First-principles data

r2SCAN+U run on CoMn4O8 (space group R-3m) finished: mean atoms-in-molecules (AIM) basin volume for Co = 9.0 Å^3, mean atoms-in-molecules (AIM) basin volume for Mn = 7.8 Å^3, mean atoms-in-molecules (AIM) basin volume for O = 13.7 Å^3